Simulation summary

Calculations on interstitial B in BN (space group F-43m) (charge 0, spin 1/2, about C2v symmetry, nucleus: B with 4 N at 1.52 to 1.57 Å, 3.55 Å from the atom with the most spin, mean of 4 alike) with DFT-HSE06 yield a ¹¹B nuclear quadrupole coupling eQV_zz/h of 0.26 MHz, a η_EFG of 0.58, a N↑ − N↓ in the atom's Voronoi cell of 0.005 electrons, a spin-up minus spin-down s occupation in the atom's PAW sphere of 0.001 electrons and a spin-up minus spin-down p occupation in the atom's PAW sphere of 0.003 electrons.